We ran PBEsol ΔSCF on r²SCAN+rVV10 geometries on an Al atom (in C2H6Al; bonded to 2 C, and to O of the surface) of reacted AlMe3 (split into C2H7AlO (with OH from the slab, with no bond to the surface) and CH3 (on Si)) on Si0.5Ge0.5(100) passivated with OH on the Si end and H on the Ge end of every dimer, switching sides from one dimer to the next in the row (surface coverage 0.82 nm⁻²) (remark: its lab check passed, but had no case like this; one random arrangement of the alloy; its calibration, in a metal, may not carry over; other products may be lower) and found that its Al 2p3/2 core ionization energy (relative to the vacuum level of the surface with no adsorbate, calibrated using one experimental peak) is 77.71 eV.

We ran PBEsol ΔSCF on r²SCAN+rVV10 geometries on an Al atom (bonded to H and 2 C, and to Cl of the surface) of intact adsorbed AlHMe2 on dimerized Si(100) (2×1) with a monolayer of Cl, one on each dimer atom (surface coverage 0.85 nm⁻²) (remark: its lab check passed, but had no case like this; its calibration, in a metal, may not carry over; at best metastable, as a reacted form is lower) and found that its Al 2p3/2 core ionization energy (relative to the vacuum level of the surface with no adsorbate, calibrated using one experimental peak) is 77.94 eV.

When a surface Al atom (bonded to 3 Al, and to O, C and W of the adsorbate; 0.9 Å above the adsorbate-free surface's top heavy atom) beside reacted W(CO)6 (split into C6O5W (on Al) and O (on Al)) on bare (111)-oriented aluminum surface (surface coverage 0.91 nm⁻²) is calculated with r²SCAN ΔSCF on r²SCAN+rVV10 geometries (remark: its lab check passed, but had no case like this; other products may be lower), the Al 2p3/2 binding energy (referenced to the Fermi level, calibrated to one measured line) is 72.96 eV, the Al 2p3/2 BE shift from the substrate signal is 0.31 eV, the Al 2p3/2 CLS in the initial-state approximation, relative to the substrate peak is -0.05 eV and the relaxation contribution to the Al 2p3/2 chemical shift with respect to the substrate peak is 0.36 eV.

We ran r²SCAN ΔSCF on r²SCAN+rVV10 geometries on a surface Al atom (bonded to 4 O; 2.4 Å below the adsorbate-free surface's top heavy atom) beside intact adsorbed AlCl3 on bare a-Al2O3 (surface coverage 0.90 nm⁻²) (remark: its lab check passed, but had no case like this; one small patch, and a learned potential made the glass; partly dissociated, with a bond stretched by over 18%; its calibration, in a metal, may not carry over; a bond of the surface opens) and found that its Al 2p3/2 core ionization energy (relative to the vacuum level of the surface with no adsorbate, calibrated using one experimental peak) is 80.60 eV.

We ran PBEsol ΔSCF on r²SCAN+rVV10 geometries on an Al atom (bonded to O and 2 C, and to O of the surface) of intact adsorbed AlMe2(OiPr) on bare, unpassivated (101) surface of the anatase polymorph of TiO2 (surface coverage 0.86 nm⁻²) (remark: its lab check passed, but had no case like this; its calibration, in a metal, may not carry over) and found that its Al 2p3/2 core ionization energy (relative to the vacuum level of the surface with no adsorbate, calibrated using one experimental peak) is 78.30 eV.

When an Al atom (in C2H6Al; bonded to 2 C, and to 2 S of the surface) of the adsorbed product of the step S-H* + AlMe3 → S-AlMe2* + CH4 on zinc-blende ZnS(110) at one H2S per top Zn, of which 1/3 have split into SH and H (surface coverage 0.82 nm⁻²) is calculated with r²SCAN ΔSCF on r²SCAN+rVV10 geometries (remark: its lab check passed, but had no case like this; the surface is metastable, as it has a lower form; its calibration, in a metal, may not carry over; the product may have lower forms), the Al 2p3/2 core ionization energy (relative to the vacuum level of the surface with no adsorbate, calibrated using one experimental peak) is 77.91 eV.